Calculated properties

Al7As5P2 (space group Imm2, no. 44), neutral vacant As site (VAs) (site 3 of 3), 28-atom supercell, elemental reference states by rMS-RPBEl (remark: doubtful: it includes the strain energy of another functional's geometry) => defect formation energy 3.99 eV
HfRhNi2 (space group P4/mmm), neutral C interstitial, 32-atom cell, from the pure elements by r²SCAN+rVV10 => defect formation energy -0.45 eV
Mg2Cd2SeTe3 (space group C2), neutral Te vacancy (site 1 of 3), 32-atom cell, from the pure elements by r²SCAN => defect formation energy 3.26 eV
AsGa2N (space group R3m, no. 160), neutral vacant As site (VAs), 28-atom supercell, elemental reference states by LDA (remark: doubtful: it includes the strain energy of another functional's geometry) => defect formation energy 0.40 eV